| compound | symmetry | system | functional | result |
|---|---|---|---|---|
| ordered Ba3Mg0.5Zn0.5Se4 | R32, #155 | - | r2SCAN+rVV10 | formation energy -2.03 eV atom⁻¹ |
| Si2CGe | Fmm2, #42 | -0.8% uniaxial strain along [001] | DFT-HSE06 | wavenumber of the lowest-lying optical phonon at the Brillouin zone centre (negative if imaginary) 161.1 cm⁻¹ |